r2SCAN+rVV10 gives PdNpBr6 (space group C2/m, No. 12) a magnitude of the Np spin magnetic moment with spin-orbit coupling of 2.80 μ_B. r2SCAN+U gives SrCoWO6 (space group C2, No. 5) an n-type DOS effective mass of 14 m_0, a N_c at 300 K of 1.4e+21 cm⁻³, a separation between the lowest conduction band and the next one of the same spin of 0.17 eV, a m_h of 4.5 m_0, a hole DOS effective mass of 3.5 m_0 and a hole effective density of states (Nv) at 300 K of 1.7e+20 cm⁻³. r²SCAN predicts that Sn4(PO4)3 (space group R3c, No. 161) has a magnetization of 0.036 T and a spin polarisation at the Fermi level of -100 %. r²SCAN predicts that SrPdIn (space group Pbcm, No. 57) has a CIE 1976 lightness of 84, an a* of -3, a CIELAB b* of 7 and a chroma C* of 8. r²SCAN predicts that YBi2ScO6 (space group R3, No. 146) has an electron effective mass m* of 0.77 m_0. r²SCAN gives Ag2PdF4 (space group P21/c, No. 14) a bandgap pressure coefficient α_P of -63.5 meV/GPa, a calculated volumetric deformation potential of the energy gap of 3.45 eV, a calculated slope of the minimum direct gap vs. ln(V/V_0) of 2.56 eV and a hydrostatic bulk modulus of 54.3 GPa. r2SCAN shifted to the HSE06 gap predicts that Na2CuV2O4F6·2H2O (space group P21/c, No. 14) has a RI (long-wavelength limit) of 1.70, an ion-clamped dielectric constant of 2.90, a n(589 nm) of 1.73, a long-wavelength birefringence of 0.240, a birefringence Δn at 589 nm of 0.263 and an Abbe value of 35. r²SCAN gives La6CoNi2 (space group P21/c, No. 14) a net magnetization of 0.00 μB per atom. r2SCAN+U predicts that LiMnGe2O6 (space group C2/c, No. 15) has an effective electron mass in the a direction of 0.73 m_0, an electron effective mass along b of 1.0 m_0 and an effective electron mass along c* of 32 m_0. HSE predicts that V(PO4)Cl (space group C2/c) has a calculated minimum direct energy gap of 2.70 eV. r²SCAN predicts that CuAl2Cr3Se8 (space group R3m) has a rigidity modulus of 39.4 GPa, a modulus of elasticity in tension of 101 GPa, a ν of 0.29, a calculated density of 5.20 g/cm3, a hydrostatic bulk modulus of 79.1 GPa and an elastic anisotropy index Aᵁ of 0.30. HSE gives K2Pb2Te2Se (space group C2/m) a calculated E_gap of 1.16 eV. r2SCAN with spin–orbit coupling predicts that SrCrOsO6 (space group P312, No. 149) has a Cr orbital magnetic moment (spin quantization axis along c) of -0.109 μ_B, an Os orbital magnetic moment (spin quantization axis along c) of -0.099 μ_B, a m_orb(Cr) for M ∥ [1 −1 0] of -0.056 μ_B and a m_orb(Os) for M ∥ [1 −1 0] of -0.151 μ_B. r²SCAN predicts that CaLa2ZrO6 (space group R-3) has a calculated slope of the minimum direct gap vs. ln(V/V_0) of -2.23 eV and a hydrostatic bulk modulus of 99.3 GPa. r2SCAN+U predicts that YFeCrO5 (space group P21/c, No. 14) has a net magnetization of 0.38 μB per atom. r²SCAN gives Pd6AuSb (space group P-6m2, No. 187) a Fermi-level density of states of 0.48 per eV per atom.